First-principles data

Task: estimate the HSE06 (partly with r²SCAN force constants) + T-matrix and Boltzmann transport result for cadmium at the silicon position in 3C-SiC (F-43m, no. 216) (charge +1, 3 unpaired electrons, no free-carrier scattering) (remark: the same calculation in r2SCAN missed its lab check on dopants that give free carriers; the defect's scattering is probably a little low; leaves out scattering by the defect's spin or reorientation; may not be converged in the phonon mesh; rough, as it's largely extrapolated to long waves; from a small supercell, whose images affect the defect strongly).
Answer: lattice thermal conductivity at 300 K (1e21 defects/cm³) 61.1 W/(m K)